We ran HSE06+D3(BJ) on cadmium on the antimony site (site 4 of 6) in BiInSb6Te12 in P1 (1 in every 12 substituted) (remark: doubtful: it includes the strain energy of another functional's geometry) and found that its substitution energy E_sub is -0.3 eV.